Calculated properties

r²SCAN+rVV10 run on Pt2ThSe4 (Cc) finished: density = 9.32 g/cm³, energy above competing phases = 45 meV/atom, cohesive energy = 5.25 eV/atom
DFT-r2SCAN run on Li5Ni4GaTi2O12 (C2) finished: density = 4.98 g/cm³, energy above competing phases = 30 meV/atom, cohesive energy = 5.20 eV/atom
DFT-r2SCAN run on (112)-oriented Sr2Bi2CuTi3O12 surface (C2, no. 5) (remark: may be polar) finished: surface energy = 1.0 J/m2
r²SCAN+rVV10 run on Cs2SbAs (P212121) finished: computed least direct gap = 0.83 eV
DFT-r2SCAN run on Sr4GeSiB4O14 (P1, no. 1) finished: density = 4.14 g/cm³, energy above competing phases = 20 meV/atom
DFT-HSE06 run on Ge3O3N2 (Pbam, no. 55) finished: computed least direct gap = 3.78 eV
r²SCAN+rVV10 run on sodium copper sulfide (NaCu3S2) (R-3m, no. 166) finished: formation energy = -0.4 eV/atom
r²SCAN+rVV10 run on Sc3Sb2Te (Immm, no. 71) finished: shear modulus = 44 GPa, Young's modulus = 109 GPa